crystal; symmetry; system; theory; remark; result
gallium arsenide; F-43m; ordered alloy with Mg substituting for 1 of 8 Ga atoms, neutral Ga7MgAs8 cell of symmetry F-43m, in tension along [111], other stresses relaxed; RPBE; "not checked against measurements; earlier instabilities weren't tested"; "ideal tensile strength (first peak of the true stress) 8.35 GPa; engineering tensile strain at the peak stress 13.3 %; change in the ideal tensile strength from the pure host's -12.7 %"
aluminum nitride; P63mc; ordered alloy with Mg substituting for 1 of 8 Al atoms, wurtzite structure, neutral Al7MgN8 cell of symmetry P3m1, in tension along [0001], other stresses relaxed; HSE06 on r2SCAN geometries; "not checked against measurements; earlier instabilities weren't tested"; ideal tensile strength (estimated at r2SCAN's peak strain) 37.9 GPa